Simulation summary

r²SCAN predicts that CsAuSe2 (space group P4/mbm) has an average volume per atom of 33.0 Å3/atom.